DFT results

| Compound | Space group | Method | Compression modulus [GPa] |
|---|---|---|---|
| Nb3HfC4 | P-3m1 | r²SCAN | 293 |
| Cs3RbPb2Ge2 | C2 | r2SCAN+rVV10 | 12 |
| K3Ni2O4 | Cmcm | r2SCAN+U | 48 |
| GaScN2 | Pmc2_1 | r²SCAN | 161 |
| Mo7WHf8Li16O48 | P1 | r2SCAN+U | 116 |
| Cs2RbCa2VMo2O12 | C2/c | r²SCAN | 44 |
| Y4N3 | R-3m | r²SCAN | 114 |
| Bi7In3Ta3Mg2 | P4/nmm | r²SCAN | 33 |
| Sn2Ag2Ge3P6 | I-42m | r²SCAN | 54 |
| Cs2Hf6O13 | C2/m | r²SCAN | 121 |
| V3Mg4AgO12 | I-42d | r²SCAN | 122 |
| CaCs4P | P4/nmm | r²SCAN | 4 |